DFT results

| formula | space group | case | method | result |
|---|---|---|---|---|
| AgPbSm | P63mc | - | rMS-RPBEl | spin polarisation in the vicinity of the Fermi level 82.55 %; maximum site-projected spin moment 5.432 Bohr magnetons |
| Ba2P3Pd3 | Immm | - | DFT-PBEsol | density of states within about 0.4 eV of the Fermi energy 0.383 states/eV per atom |
| AgHfPd | I4mm | +0.5% uniaxial strain parallel to [110] | DFT-r2SCAN | cell volume per atom 17.5 Å^3/atom |
| Nb2Ta6Zr | P-3m1 | - | DFT-HSE06 | calculated band gap Eg 0.00 eV |
| CdGaSc | P-6m2 | - | OFR2 | cell volume per atom 19.1 Å^3/atom |
| PdPt2Sb2 | R-3m | +1% uniaxial strain along [11-20] | WC | density of states within about 0.2 eV of the Fermi energy 0.375 states/eV per atom |
| ordered Cs0.5Rb0.5F2 | P4/mmm | - | DFT-HSE06 | calculated band gap Eg 0.00 eV |
| Fr2H6Zr | P-3m1 | - | DFT-r2SCAN | directionally averaged hole effective mass (harmonic mean) 0.915 m_0; modulus of rigidity (Hill average) 8.17 GPa; Hill-averaged Young's modulus 20.20 GPa; C11 28.12 GPa; C12 9.66 GPa |
| BiCd2PSe6 | Cmc21 | - | AK13 | me* 0.87 m_0 |
| Ti4Si2CN | P-3m1 | - | HSE12s | calculated band gap Eg 0.00 eV |
| Ti2FeF9 | P-3m1 | - | DFT (LDA) | magnetization M 0.25 μ_B/atom |
| HfOSc2 | P63/mmc | - | MACE-MPA-0 (machine-learned potential) | cell volume per atom 17.1 Å^3/atom |